## bare NiSi(010), in the setting Pnma, whose b is the shortest axis, N atom (bonded to 3 H, and to Si of the surface) of intact adsorbed NH3, coverage 0.89 per nm²
PBEsol ΔSCF on r2SCAN+rVV10 geometries results
remark: its lab check passed, but had no case like this; the thin slab distorts; the surface is metastable, as it has a lower form
N 1s core-level binding energy relative to EF (calibrated against one experimental peak): 401.09 eV

## gaseous NiH(dmap), name: (1-dimethylamino-2-propoxo)hydridonickel
binary-encounter-Bethe (BEB) theory on Hartree-Fock orbitals with an ωB97M-V threshold results
remark: not checked against measurements; its ionization threshold is unsure; Hartree-Fock's electronic state may differ from DFT's
electron-impact TICS at 70 eV: 18.2 Å²
electron-impact TICS at 100 eV: 18.4 Å²
electron-impact TICS at 200 eV: 15.5 Å²
electron-impact TICS at 500 eV: 9.64 Å²
electron-impact TICS at 1000 eV: 6.00 Å²

## 180° domain wall on (100) in ferroelectric orthorhombic Pca2_1 ZrO2 with Al substituted for Zr at the wall, with the tetragonal pattern reversed and the polar layers in register, charge -1, defect at (0, 0, 0) of the non-polar parent's cell, one defect per 51 Å² of wall
r2SCAN+rVV10 results
min. Al bond length (most stable DW site): 1.83 angstrom
Bader charge of Al at its most stable site at the domain wall: 2.59 e
shortest aluminum bond in the energetically preferred domain: 1.90 angstrom
net atomic charge of Al from Bader analysis, preferred domain: 2.59 e

## OH-terminated m-HfO2(-111) (terminal OH: 2.3 nm⁻², bridging OH: 2.3 nm⁻²), surface O atom (bonded to Hf, and to Hf of the adsorbate; level with the adsorbate-free surface's top heavy atom) beside the adsorbed product of the step O-H* + O-HfI3* → (O)2HfI2* + HI (earlier: HfI4 binds at O-H and loses I as HI), coverage 0.76 per nm²
r2SCAN ΔSCF on r2SCAN+rVV10 geometries results
remark: its lab check passed, but had no case like this; the product may have lower forms
O 1s XPS peak position on a binding-energy scale zeroed at the adsorbate-free surface's vacuum level and calibrated with one measured line: 534.58 eV
O 1s binding energy shift relative to the substrate peak: -0.62 eV
O 1s XPS shift due to initial-state effects, measured from the substrate's own peak: -0.60 eV
final-state component of the O 1s CLS (referenced to the substrate line): -0.02 eV

## single Mo adatom on bare CoSi2(111), ending in a Si-Co-Si trilayer
r2SCAN+rVV10 results
remark: this method missed its lab check on barriers
hopping barrier along the easiest diffusion direction: 2.490 eV

## 2×1-reconstructed Si(100) slab with both atoms of every dimer singly H-terminated, Mo atom (in C10H24MoN3; bonded to 3 N, and to Si of the surface) of the adsorbed product of the step Si-H* + Mo(NtBu)2(NMe2)2 → Si-Mo(NtBu)2(NMe2)* + HNMe2, coverage 0.85 per nm²
PBEsol ΔSCF on r2SCAN+rVV10 geometries results
remark: its lab check passed, but had no case like this; its calibration, in a metal, may not carry over; the product may have lower forms; less sure for a transition metal in a compound
Mo 3d5/2 XPS peak position on a binding-energy scale zeroed at the adsorbate-free surface's vacuum level and calibrated with one measured line: 234.20 eV

## zinc blende Si0.5Ge0.5, N(Si), an ordered alloy, in its lowest form at each charge
DD-r2SCAN results
remark: the same atoms are lower as another defect; not checked against measurements
lowest of the three principal elastic dipole components, charge -1, Fermi level pinned to the VBM (positive = lattice dilation): -15.9 eV
middle eigenvalue of the elastic dipole tensor, charge state -1, EF at the valence band maximum (positive for lattice expansion): -15.9 eV
largest principal value of the elastic dipole tensor in charge state -1 with the Fermi level at the VBM (positive for lattice expansion): 4.2 eV

## Gd-doped tetragonal (P42/nmc) Hf0.5Zr0.5O2 with Gd on 6.25% of cation sites and compensating vacancies on 1.56% of O sites, clamped to the polar phase's (001) plane at +3% biaxial strain, in its own lowest orientation, one quasi-random Hf15Zr15Gd2O63 cell
HSE06 on r2SCAN+rVV10 geometries results
remark: not checked against measurements; the tetragonal cell is distorted, and is tetragonal only on average; 4f levels left out
theoretical bandgap (counting any defect levels): 5.50 eV

## Mg-doped rocksalt ZnO with 33.3% of the cation sites substituted, stress-free, one quasi-random Zn32Mg16O48 cell
r2SCAN results
remark: not checked against measurements
unit-cell parameter a: 4.247 angstrom

## MeOH adsorbed on bare amorphous InGaZnO4, coverage 0.86 per nm², intact
RPBE-D3//r2SCAN+rVV10 results
remark: not checked against measurements; one small patch, and a learned potential made the glass
E_ads (negative for stable adsorption): -1.31 eV

## Ta (space group Im-3m, No. 229), molybdenum diffusion by exchange with a vacancy, on Ta's site, paired with a vacancy of Ta
r2SCAN results
q_Bader(Mo) at the transition state: -0.50 e
local magnetic moment on Mo in the transition state: 0.0 Bohr magnetons
relaxation volume at the saddle point: -9.4 Å3
minimum Mo-Ta distance at the transition state: 2.72 angstrom

## SiC (space group P6_3mc, No. 186), 1/3[2-1-10](0001) slip, 4H polytype, in the shuffle set, under 2% compressive biaxial strain in the plane
LDA on r2SCAN geometries results
remark: not checked against measurements
unstable SFE with out-of-plane relaxation only: 3929 mJ/m²